First-principles data

Ti3SiC2 (space group P63/mmc), Nb migration by the vacancy mechanism, on Si's site, paired with a vacancy of Si by PBEsol on r2SCAN geometries (remark: not checked against measurements) -> solute-vacancy binding energy (positive if they attract) -0.02 eV